At the ωB97M-V/C-PCM//B3LYP-D4 level, the aqueous In(OH)₂(H₂O)-OIn(OH)₂(H₂O) + F⁻ reaction (In–O cleavage, In₂O₃ cluster model) (3 additional explicit water molecules, 1 M etchant, pathway in which the metal first binds the incoming group) (remark: this method missed its lab check; the change with temperature is unreliable; the metal has fewer neighbors than in many solids, so may react far more easily than its film; the metal may hold too few waters; ωB97M-V's barriers on metals are below measured ones; forms with a further bridge, which can be much lower, were left out) shows a log10 of the Eyring rate per bond in s⁻¹ (80 °C, 1 mol/L of etchant) of 7.1. At the r²SCAN-D4/SMD//B3LYP-D4 level, the wet-etch step in which aqueous F⁻ together with NH₄⁺ breaks the Si-Ge bond of SiH(GeH₃)(OH)-GeH₃ (cluster model for SiGe) (reactants plus 3 explicit H2O, preformed etchant complex conc. 1 M, associative mechanism) (remark: this method missed its lab check; the change with temperature is unreliable; ωB97M-V's barriers for Ge and SiGe are far above those from measured etch rates) shows a log10 of the Eyring rate per bond in s⁻¹ (80 °C, 1 mol/L of preassociated etchant) of 4.2. According to ωB97M-V/C-PCM//B3LYP-D4, the aqueous cleavage of the Si-O bond of Si(OH)3-OC(O)CH3 (a cluster model of deposited SiO2) by HF with H3O⁺ (reactants plus 3 explicit H2O, preformed etchant complex conc. 1 M, associative mechanism) (remark: this method missed its lab check; the change with temperature is unreliable) has a log10 of the Eyring rate per bond in s⁻¹ (80 °C, 1 mol/L of preassociated etchant) of 3.5. According to r²SCAN-D4/SMD//B3LYP-D4, the cleavage of the Si–N bond of the silicon nitride cluster model Si(OH)₃-NH₂ by H₃PO₄ in aqueous solution (no extra explicit waters, [etchant] = 1 mol/L, by an associative mechanism) (remark: this method missed its lab check; the change with temperature is unreliable; ωB97M-V's Si-N barriers are far below those from measured etch rates) has a log10 of the Eyring rate per bond in s⁻¹ (80 °C, 1 mol/L of etchant) of 9.6 and a log10 of the Eyring rate per bond in s⁻¹ (160 °C, 1 mol/L of etchant) of 10.6. According to r²SCAN-D4/SMD//B3LYP-D4, Si–Ge bond oxidation in SiH₂(GeH₃)-GeH₃ (SiGe model cluster) by aqueous HO₂⁻ (etchant 1 mol dm⁻³, 1 additional explicit solvent water, stepwise oxidation) (remark: this method missed its lab check; the change with temperature is unreliable; with so few waters the barrier may be far off; ωB97M-V's barriers for Ge and SiGe are far above those from measured etch rates) has a log10 of the Eyring rate per bond in s⁻¹ (80 °C, 1 mol/L of etchant) of 7.0. According to LC-ωPBE-D3(BJ)/SMD//B3LYP-D4, OH⁻-mediated Si–Ge bond scission in the SiGe model cluster Si(OH)₃-Ge(SiH₃)₃ in water (3 additional explicit H₂O, etchant at 1 mol L⁻¹, associative reaction path) (remark: this method missed its lab check; the change with temperature is unreliable; ωB97M-V's barriers for Ge and SiGe are far above those from measured etch rates) has a log10 of the Eyring rate per bond in s⁻¹ (80 °C, 1 mol/L of etchant) of 4.1. According to r²SCAN-D4/SMD//B3LYP-D4, the cleavage of the Si–N bond of the silicon nitride cluster model Si(NH₂)₃-NH₂ by HF in aqueous solution (no extra explicit waters, [etchant] = 1 mol/L, by an associative mechanism) (remark: this method missed its lab check; the change with temperature is unreliable; ωB97M-V's Si-N barriers are far below those from measured etch rates) has a log10 of the Eyring rate per bond in s⁻¹ (80 °C, 1 mol/L of etchant) of 7.0. According to PBE0-D3(BJ)/SMD//B3LYP-D4, the aqueous oxidation of the Si-H bond of Si(GeH3)3-H (a cluster model of SiGe) by H2O2 with F⁻ (3 further explicit waters, etchant at 1 mol/L, its parts already together, multistep oxidation) (remark: this method missed its lab check; the change with temperature is unreliable) has a log10 of the Eyring rate per bond in s⁻¹ (80 °C, 1 mol/L of preassociated etchant) of -6.1. According to r²SCAN-D4/SMD//B3LYP-D4, the aqueous cleavage of the Zr-N bond of ZrF3-NHZr(OH)3 (a cluster model of the oxidised surface of a nitride of Zr) by F⁻ (3 further explicit waters, etchant at 1 mol/L, a path on which the metal first binds the new group) (remark: this method missed its lab check; the metal has fewer neighbors than in many solids, so may react far more easily than its film; the metal may hold too few waters; ωB97M-V's barriers on metals are below measured ones; forms with a further bridge, which can be much lower, were left out) has a log10 of the Eyring rate per bond in s⁻¹ (25 °C, 1 mol/L of etchant) of 0.4. At the r²SCAN-D4/SMD//B3LYP-D4 level, aqueous-phase Ge–Si bond scission by HF + H₃O⁺ in the SiGe model cluster Ge(OH)₃-SiH₃ (reactants plus 3 explicit H2O, preformed etchant complex conc. 1 M, associative mechanism) (remark: this method missed its lab check; the change with temperature is unreliable; ωB97M-V's barriers for Ge and SiGe are far above those from measured etch rates) shows a log10 of the Eyring rate per bond in s⁻¹ (80 °C, 1 mol/L of preassociated etchant) of -16.2. At the r²SCAN-D4/SMD//B3LYP-D4 level, the aqueous cleavage of the Si-O bond of Si(OH)F2-OH by two HF (3 further explicit waters, etchant at 1 mol/L, its parts already together, associative path) (remark: this method missed its lab check; the change with temperature is unreliable) shows a log10 of the Eyring rate per bond in s⁻¹ (80 °C, 1 mol/L of preassociated etchant) of 6.6. At the r²SCAN-D4/SMD//B3LYP-D4 level, the aqueous cleavage of the Ge-H bond of Ge(SiH3)3-H (a cluster model of SiGe) by water (helped by H3PO4) (3 further explicit waters, etchant at 1 mol/L, direct path with no adduct) (remark: this method missed its lab check; the change with temperature is unreliable; ωB97M-V's barriers for Ge and SiGe are far above those from measured etch rates) shows a log10 of the Eyring rate per bond in s⁻¹ (80 °C, 1 mol/L of etchant) of -9.5 and a log10 of the Eyring rate per bond in s⁻¹ (160 °C, 1 mol/L of etchant) of -7.0. According to LC-ωPBE-D3(BJ)/SMD//B3LYP-D4, Si–N bond cleavage in the silicon oxynitride cluster model Si(OSiH₃)₃-NHSiH₃ by H₃PO₄ together with H₃O⁺ in aqueous solution (reactants plus 3 explicit H2O, preformed etchant complex conc. 1 M, associative mechanism) (remark: this method missed its lab check; the change with temperature is unreliable; ωB97M-V's Si-N barriers are far below those from measured etch rates) has a log10 of the Eyring rate per bond in s⁻¹ (80 °C, 1 mol/L of preassociated etchant) of 5.9 and a log10 of the Eyring rate per bond in s⁻¹ (160 °C, 1 mol/L of preassociated etchant) of 5.2. At the PBE0-D3(BJ)/SMD//B3LYP-D4 level, H₃PO₄-promoted aqueous hydrolysis of the Si–H bond in a SiH₂(SiH₃)-H cluster representing silicon (explicit solvation by 3 extra waters, 1 molar etchant, direct channel, not via an adduct) (remark: this method missed its lab check; the change with temperature is unreliable) shows a log10 of the Eyring rate per bond in s⁻¹ (80 °C, 1 mol/L of etchant) of -7.3 and a log10 of the Eyring rate per bond in s⁻¹ (160 °C, 1 mol/L of etchant) of -5.3. At the PBE0-D3(BJ)/SMD//B3LYP-D4 level, Zr(OH)₃–OZr(OH)₃ + H₃O⁺(aq) (Zr–O acid hydrolysis, ZrO₂ cluster model) (no extra explicit H2O, [etchant] = 1 M, hydrolytic pathway) (remark: this method missed its lab check; the change with temperature is unreliable; the metal has fewer neighbors than in many solids, so may react far more easily than its film; the metal may hold too few waters; with so few waters the barrier may be far off; ωB97M-V's barriers on metals are below measured ones; forms with a further bridge, which can be much lower, were left out) shows a log10 of the Eyring rate per bond in s⁻¹ (80 °C, 1 mol/L of etchant) of 4.6 and a log10 of the Eyring rate per bond in s⁻¹ (160 °C, 1 mol/L of etchant) of 6.1. At the r²SCAN-D4/SMD//B3LYP-D4 level, aqueous-phase Si–C bond cleavage by H2O in a Si(OH)₃-CH₃ cluster model of low-k organosilicate glass (6 additional explicit waters, pure water, dissociative mechanism) (remark: this method missed its lab check; the change with temperature is unreliable) shows a log10 of the Eyring rate per bond in s⁻¹ (80 °C, in pure water) of -13.6 and a log10 of the Eyring rate per bond in s⁻¹ (160 °C, in pure water) of -10.5. According to LC-ωPBE-D3(BJ)/SMD//B3LYP-D4, the wet-etch step in which HF in water breaks the Ti-O bond of the TiO₂ cluster model Ti(OH)₂F-OTi(OH)₃ (3 additional explicit water molecules, 1 M etchant, pathway in which the metal first binds the incoming group) (remark: this method missed its lab check; the metal has fewer neighbors than in many solids, so may react far more easily than its film; the metal may hold too few waters; ωB97M-V's barriers on metals are below measured ones; forms with a further bridge, which can be much lower, were left out) has a log10 of the Eyring rate per bond in s⁻¹ (25 °C, 1 mol/L of etchant) of 5.7. According to ωB97M-V/C-PCM//B3LYP-D4, the aqueous reaction Si(NHSiH₃)(OH)₂-NHSiH₃ + H₂PO₄⁻ (Si–N scission, SiN_x cluster model) (3 additional explicit H₂O, etchant at 1 mol L⁻¹, associative reaction path) (remark: this method missed its lab check; the change with temperature is unreliable; ωB97M-V's Si-N barriers are far below those from measured etch rates) has a log10 of the Eyring rate per bond in s⁻¹ (80 °C, 1 mol/L of etchant) of 2.6 and a log10 of the Eyring rate per bond in s⁻¹ (160 °C, 1 mol/L of etchant) of 2.4. At the ωB97M-V/C-PCM//B3LYP-D4 level, the Zr-O bond cleavage of the Zr silicate cluster model Zr(OSiH₃)₂(OH)-OSiH₃ by acid hydrolysis with H₃O⁺ in water (1 M etchant, +3 explicit H2O, hydrolytic cleavage) (remark: this method missed its lab check; the change with temperature is unreliable; the metal has fewer neighbors than in many solids, so may react far more easily than its film; the metal may hold too few waters; ωB97M-V's barriers on metals are below measured ones; forms with a further bridge, which can be much lower, were left out) shows a log10 of the Eyring rate per bond in s⁻¹ (80 °C, 1 mol/L of etchant) of 6.6 and a log10 of the Eyring rate per bond in s⁻¹ (160 °C, 1 mol/L of etchant) of 7.9. At the ωB97M-V/C-PCM//B3LYP-D4 level, the aqueous cleavage of the W-O bond of WO2(OH)-OWO2OH (a cluster model of WO3) by water (6 further explicit waters, in pure water, hydrolysis) (remark: this method missed its lab check; the change with temperature is unreliable; the metal has fewer neighbors than in many solids, so may react far more easily than its film; the metal may hold too few waters; ωB97M-V's barriers on metals are below measured ones; forms with a further bridge, which can be much lower, were left out) shows a log10 of the Eyring rate per bond in s⁻¹ (80 °C, in pure water) of 3.0 and a log10 of the Eyring rate per bond in s⁻¹ (160 °C, in pure water) of 4.7. According to ωB97M-V/C-PCM//B3LYP-D4, the cleavage of the Si–N bond of the silicon nitride cluster model Si(OH)₃-NH₂ by HF in aqueous solution (4 additional explicit H₂O, etchant at 1 mol L⁻¹, associative reaction path) (remark: this method missed its lab check; the change with temperature is unreliable; ωB97M-V's Si-N barriers are far below those from measured etch rates) has a log10 of the Eyring rate per bond in s⁻¹ (80 °C, 1 mol/L of etchant) of 9.2. At the PBE0-D3(BJ)/SMD//B3LYP-D4 level, the aqueous oxidation of the Si-Si bond of Si(NH2)3-SiH3 (a cluster model of silicon-rich nitride) by peracetic acid (microsolvated by 3 additional H2O, c(etchant) = 1 mol/L, oxidation in multiple steps) (remark: this method missed its lab check; the change with temperature is unreliable) shows a log10 of the Eyring rate per bond in s⁻¹ (80 °C, 1 mol/L of etchant) of 6.2. At the LC-ωPBE-D3(BJ)/SMD//B3LYP-D4 level, the reaction in water in which ClO⁻ oxidizes the Si-H bond of SiH(GeH₃)₂-H (a molecular model of SiGe) (microsolvated by 3 additional H2O, c(etchant) = 1 mol/L, oxidation in multiple steps) (remark: this method missed its lab check; the change with temperature is unreliable; only the oxidant's O transfer was searched, and its Cl transfer may be much faster) shows a log10 of the Eyring rate per bond in s⁻¹ (80 °C, 1 mol/L of etchant) of -7.7. At the r²SCAN-D4/SMD//B3LYP-D4 level, the aqueous cleavage of the Si-O bond of Si(OSiH3)F2-OSiH3 (a cluster model of SiO2) by F⁻ (6 further explicit waters, etchant at 1 mol/L, associative path) (remark: this method missed its lab check; the change with temperature is unreliable) shows a log10 of the Eyring rate per bond in s⁻¹ (80 °C, 1 mol/L of etchant) of 7.2.